ordered GaTe0.5Se0.5 in P-6m2, P-6m2 order with 5% unlike pairs by SevenNet-l3i5+D3(BJ) (machine-learned potential) → energy of formation -0.41 eV/atom